DFT results

Ga3BSb4 (R3m) / HSE06 hybrid DFT / theoretical band gap 0.0 eV
Ga2MoTi3 (P2/m, monoclinic) / HSE06 hybrid DFT / theoretical band gap 0.0 eV